1. the gas-phase protolysis WOF4 + HBr → WOBrF3 + HF: ωB97X-D3(BJ) W-Br distance (new bond in the first product) 2.42 Å, W-Br Mayer bond order (new bond in the first product) 1.12, Hirshfeld charge on the W in the first product 0.89 e, H-F distance (new bond in the second product) 0.93 Å, H-F Mayer bond order (new bond in the second product) 0.97